Relaxed structures from a DFT study of these cases:
- S on N's site with added H near the interface of SiO2 on the polar faces of GaN
- S on N's site near the interface of SiO2 on the polar faces of GaN

They can include metastable forms and reference structures, such as a clean host or a free molecule. Learned potentials proposed many of the starting structures, and made any amorphous part.

A periodic cell (Ga79H7N74O73SSi33), relaxed in HSE06:
267
Lattice="11.4786 0 0 -0.4415 11.4701 0 0.483 -0.349 25.1699" pbc="T T T"
N 2.306 8.856 0.436
N 8.464 7.214 0.499
N 4.595 11.118 0.595
N 9.393 4.187 0.679
N 6.251 4.889 0.725
N 3.221 5.736 0.693
N 0.126 6.491 0.696
N 5.416 8.029 0.667
N 1.027 3.466 0.835
N 10.716 9.574 0.825
N 7.732 10.36 0.84
N 1.897 0.467 0.852
N 10.327 1.189 0.89
N 7.203 1.922 0.867
N 4.111 2.723 0.949
Ga 8.021 5.437 1.236
Ga 10.264 7.744 1.24
Ga 4.076 9.356 1.213
Ga 11.145 4.744 1.325
Ga 4.993 6.218 1.333
Ga 1.885 7.067 1.254
Ga 7.201 8.557 1.312
Ga 1.033 10.097 1.32
Ga 6.761 0.113 1.37
Ga 3.726 0.889 1.358
Ga 8.982 2.427 1.402
Ga 2.775 3.999 1.431
Ga 0.568 1.709 1.501
Ga 5.883 3.181 1.484
Ga 9.461 10.899 1.496
N 8.068 5.495 3.225
N 1.899 7.056 3.238
N 10.261 7.783 3.228
N 4.092 9.323 3.214
N 6.752 0.105 3.32
N 3.685 0.899 3.336
N 8.958 2.426 3.344
N 11.187 4.731 3.273
N 4.966 6.282 3.262
N 7.189 8.539 3.263
N 1.026 10.078 3.282
N 0.583 1.683 3.42
N 5.878 3.182 3.39
N 2.788 3.981 3.364
N 9.421 10.852 3.419
Ga 9.418 4.224 3.872
Ga 6.283 5.003 3.882
Ga 3.216 5.779 3.935
Ga 0.124 6.527 3.887
Ga 8.513 7.269 3.9
Ga 5.415 8.054 3.91
Ga 2.351 8.821 3.924
Ga 10.745 9.547 3.944
Ga 1.917 0.387 3.965
Ga 10.284 1.182 4.039
Ga 7.197 1.888 3.97
Ga 4.113 2.687 4.014
Ga 1.02 3.477 3.987
Ga 7.639 10.315 3.965
Ga 4.548 11.082 3.954
N 9.485 4.231 5.792
N 6.217 5.055 5.795
N 1.904 0.39 5.92
N 7.172 1.834 5.878
N 1.037 3.458 5.923
N 3.212 5.774 5.887
N 0.129 6.533 5.871
N 8.509 7.256 5.863
N 5.428 8.062 5.895
N 2.353 8.83 5.891
N 10.748 9.557 5.901
N 7.647 10.296 5.925
N 4.541 11.08 5.922
N 10.273 1.182 5.986
N 4.137 2.704 5.965
Ga 8.036 5.386 6.306
Ga 6.759 0.104 6.545
Ga 3.672 0.912 6.542
Ga 2.795 3.985 6.542
Ga 11.188 4.731 6.499
Ga 4.967 6.286 6.541
Ga 1.898 7.045 6.496
Ga 10.258 7.785 6.523
Ga 9.416 10.833 6.537
Ga 0.589 1.676 6.556
Ga 8.869 2.517 6.556
Ga 5.993 3.253 6.581
Ga 7.204 8.523 6.559
Ga 4.113 9.313 6.567
Ga 1.02 10.088 6.558
H 7.622 3.762 7.196
N 1.902 7.051 8.432
N 6.764 0.165 8.519
N 3.643 0.877 8.505
N 0.629 1.658 8.531
N 8.974 2.368 8.511
N 2.737 4.007 8.497
N 11.192 4.696 8.467
N 4.943 6.281 8.534
N 10.297 7.835 8.498
N 7.19 8.616 8.549
N 1.04 10.095 8.543
N 9.448 10.784 8.504
N 5.777 3.19 8.561
S 8.032 5.568 8.603
N 4.138 9.309 8.554
Ga 10.312 1.115 9.032
Ga 0.145 6.517 9.015
Ga 7.169 1.967 9.145
Ga 4.014 2.682 9.079
Ga 2.343 8.794 9.133
Ga 4.559 11.131 9.118
Ga 1.924 0.383 9.218
Ga 1.023 3.445 9.18
Ga 9.56 4.029 9.216
Ga 3.169 5.784 9.169
Ga 5.468 8.022 9.211
Ga 10.795 9.564 9.211
Ga 7.666 10.4 9.172
Ga 8.59 7.579 9.346
Ga 5.992 4.904 9.371
N 10.257 1.17 10.919
N 0.218 6.514 10.884
N 3.982 2.746 10.972
N 7.134 1.96 11.105
N 9.391 4.182 11.126
N 3.232 5.766 11.1
N 2.381 8.799 11.085
N 7.75 10.374 11.133
N 4.545 11.149 11.111
N 0.914 3.428 11.215
N 5.494 8.046 11.243
N 1.939 0.397 11.291
N 6.187 4.945 11.33
N 8.536 7.32 11.273
N 10.81 9.483 11.259
Ga 4.135 9.34 11.459
Ga 6.804 0.161 11.716
Ga 3.748 1.032 11.743
Ga 0.459 1.573 11.692
Ga 8.932 2.387 11.705
Ga 11.134 4.842 11.651
Ga 10.387 7.602 11.74
Ga 9.554 10.898 11.708
Ga 5.713 3.09 11.778
Ga 2.727 3.999 11.8
Ga 8.026 5.452 11.766
Ga 1.903 7.004 11.778
Ga 7.257 8.646 11.942
Ga 1.109 10.031 11.924
Ga 4.894 6.282 12.006
O 10.655 6.042 13.098
O 10.94 0.288 13.218
O 4.87 2.045 13.235
H 2.734 3.977 13.331
H 1.688 6.949 13.293
O 6.645 -0.142 13.459
O 8.944 1.972 13.462
O 8.198 5.31 13.554
O 7.374 8.963 13.726
O 1.477 9.755 13.668
O 4.767 6.406 13.822
Si 9.824 0.91 14.284
Si 9.604 5.576 14.265
Si 7.054 10.385 14.438
Si 4.936 2.428 14.836
O 8.479 11.129 14.798
O 6.041 3.634 14.903
O 10.126 4.244 14.988
O 3.128 8.078 14.974
Si 2.365 9.499 14.969
O 3.529 10.641 14.983
Si 3.904 6.677 15.16
O 3.484 2.92 15.339
O 2.795 5.487 15.342
O 9.604 6.823 15.295
O 10.591 1.674 15.483
O 0.963 3.51 15.71
O 6.078 10.262 15.736
O 5.395 1.205 15.769
Si 10.879 3.199 15.958
Si 2.474 4.026 15.951
O 7.355 5.829 16.042
Si 4.71 11.087 16.003
Si 6.762 4.306 16.192
O 1.494 9.599 16.309
Si 8.5 6.932 16.458
O 4.766 6.77 16.568
O 7.888 3.29 16.729
O 8.165 8.505 16.687
O 10.468 9.862 16.865
O 5.612 4.434 17.327
O 10.331 3.335 17.492
O 2.622 4.11 17.533
Si 0.461 9.596 17.52
Si 8.996 9.641 17.508
O 4.21 10.807 17.51
O 8.082 10.959 17.703
Si 5.256 5.922 17.883
O 9.098 6.445 17.877
Si 8.803 3.19 18.07
O 0.516 8.167 18.301
O 0.865 10.798 18.543
O 6.591 6.416 18.705
O 8.554 1.806 18.842
Si 2.733 4.859 18.94
O 4.054 5.803 18.947
Si 4.858 -0.18 19.04
Si 7.988 0.306 19.011
O 9.366 9.198 19.026
O 8.344 4.348 19.115
Si 8.123 5.955 19.078
O 6.4 0.269 19.164
O 1.446 5.799 19.203
O 3.972 1.155 19.292
Si 0.98 7.298 19.591
O 2.873 3.647 19.974
O 4.009 10.043 20.014
Si 1.171 -0.145 20.075
O 2.259 8.038 20.238
O 1.63 1.39 20.299
Si 3.106 2.091 20.302
Si 9.416 10.103 20.375
O 8.131 11.072 20.354
O 8.593 6.617 20.462
O 10.674 11.103 20.506
O 11.221 7.137 20.642
Si 2.855 9.366 20.943
O 1.66 10.447 21.05
Si 9.763 7.362 21.296
O 9.469 8.944 21.48
O 3.948 2.186 21.672
O 5.364 0.047 22.329
O 3.241 8.928 22.462
Si 4.835 1.477 22.799
O 9.659 6.757 22.817
O 5.734 8.959 23.381
O 4.939 4.5 23.474
O 11.068 4.6 23.522
O 2.342 5.05 23.53
O 1.134 7.649 23.506
O 9.81 2.231 23.599
O 6.04 2.253 23.558
O 8.375 4.407 23.619
O 6.98 6.566 23.645
O 1.139 1.179 23.73
O 7.793 -0.253 23.807
O 4.279 6.923 23.798
O 8.315 8.638 23.828
Si 2.3 8.698 23.783
O 9.915 10.649 23.819
Ga 5.607 10.695 23.769
O 3.712 1.023 23.946
Ga 6.611 4.012 23.944
Ga 0.779 5.898 23.908
Si 8.531 7.056 23.935
O 1.659 10.197 23.879
Si 9.806 3.768 24.026
Ga 10.873 0.887 24.089
Si 3.786 5.39 24.068
Si 5.743 7.566 24.07
Si 8.454 10.169 24.244
Si 2.327 0.273 24.264
H 7.656 1.528 25.014
H 1.53 3.044 24.985
H 11.144 9.355 24.981
H 4.655 2.383 25.104
